DFT results

We ran PBEsol on NiCu [R-3m, No. 166] and found that its absolute spin polarisation of the current is 0.0 %.